Computed values

crystal & symmetry & system & method & remark & result & experiment \\
\hline
2H-SnS2 & P-3m1 & sheet, 4 layers & PBE+D3(BJ) & - & valence band maximum below the vacuum level 6.62 eV & SnS2 (P-3m1): ionisation energy 6.44 eV (single crystal, 300 K, slight surface contamination, possible band bending, XPS) \\
B20 AlPt (110) surface & P2_13 & 10.4 Å thin film & GGA-PBEsol & - & work function Φ 4.66 eV & - \\
layered hexagonal AlN & P63/mmc & (10-10) surface, 11.5 Å film & revPBE+D3 & doubtful: it includes the strain energy of another functional's geometry & surface energy per unit area 2.48 J m⁻² & - \\
LiCsTeO4 (100) surface & I-4 & 15.1 Å thin film & GGA-PBE & - & electron affinity 4.16 eV & - \\
alpha-Si3N4 & - & point defect S_N (site 1 of 4), 1 of 16 replaced & GGA-PBEsol & - & a 7.864 Å; lattice parameter c 5.705 Å; average distance from the impurity site to the 3 nearest atoms 2.091 Å; relative change in volume per atom 4.689 % & - \\
In2Sb2S3Te3 & Cm & - & PET-OMat-S+D3(BJ) (machine-learned potential) & - & formation energy -0.36 eV atom⁻¹ & - \\
scandium aluminum nitride (Sc5AlN6) & C2/m & (100) surface plane, 6.6 Å thin film & GGA-PBE & - & valence band maximum below the vacuum level 3.27 eV & - \\
ZnSiN2 & R3m & - & LDA & - & G_Hill 93.68 GPa; modulus of elasticity (Hill average) 242.7 GPa; elastic stiffness constant C11 345.2 GPa; elastic stiffness constant C12 130.3 GPa & - \\
α-cristobalite SiO2 (100) surface & P4_12_12 & 7.5 Å thin film & SCAN & - & electron affinity 2.16 eV & SiO2 (amorphous): electron affinity 0.9 eV (298 K) \\
orthorhombic CaZrO3 & Pnma & (100) surface, 8.7 Å film & SevenNet-0 (machine-learned potential) & - & surface energy per unit area 1.10 J m⁻² & - \\
AlIn3AsSb3 & R3m & point defect As_Al⁰, 32-atom simulation cell, with respect to the elemental phases & GGA-PBEsol & - & energy of formation 0.34 eV & - \\
B2 MgAu & Pm-3m & - & RPBE+D3 & doubtful: it includes the strain energy of another functional's geometry & formation energy -0.85 eV atom⁻¹ & - \\